Simulation summary

MgGa2GeN4 (Pmn21); a fit to the RPA's screening (on r2SCAN's bands); inverse screening radius 1.39 Å⁻¹
beta-gallium monosulfide (P63/mmc); a fit to the RPA's screening (on r2SCAN's bands); inverse screening radius 1.25 Å⁻¹
lutetium oxyselenide (P63/mmc); a fit to the RPA's screening (on r2SCAN's bands); inverse screening radius 1.41 Å⁻¹
wurtzite-derived cadmium germanium nitride; a fit to the RPA's screening (on r2SCAN's bands); inverse screening radius 1.38 Å⁻¹
cesium tin telluride Cs2SnTe4 (C2); a fit to the RPA's screening (on r2SCAN's bands); inverse screening radius 1.06 Å⁻¹
bixbyite scandium sesquioxide; a fit to the RPA's screening (on r2SCAN's bands); inverse screening radius 1.44 Å⁻¹
calcium mercury oxide CaHgO2 (C2/m); a fit to the RPA's screening (on r2SCAN's bands); inverse screening radius 1.36 Å⁻¹
BaHfN2 (P4/nmm); a fit to the RPA's screening (on r2SCAN's bands); inverse screening radius 1.36 Å⁻¹
zinc beryllium selenide ZnBe3Se4 (Pmn21); a fit to the RPA's screening (on r2SCAN's bands); inverse screening radius 1.26 Å⁻¹
TiGeCl6 (R3); a fit to the RPA's screening (on r2SCAN's bands); inverse screening radius 1.22 Å⁻¹
Tl8SeSBr4 (I-4); a fit to the RPA's screening (on r2SCAN's bands); inverse screening radius 1.13 Å⁻¹
potassium thulium oxide KTmO2 (P63/mmc); a fit to the RPA's screening (on r2SCAN's bands); inverse screening radius 1.40 Å⁻¹
germanium(II) sulfide (Cmc21); a fit to the RPA's screening (on r2SCAN's bands); inverse screening radius 1.25 Å⁻¹
NdLuSc2O6 (P21/m); a fit to the RPA's screening (on r2SCAN's bands); inverse screening radius 1.45 Å⁻¹
gallium orthoborate (Cmcm); a fit to the RPA's screening (on r2SCAN's bands); inverse screening radius 1.51 Å⁻¹
HfGe4S6 (P-1); a fit to the RPA's screening (on r2SCAN's bands); inverse screening radius 1.23 Å⁻¹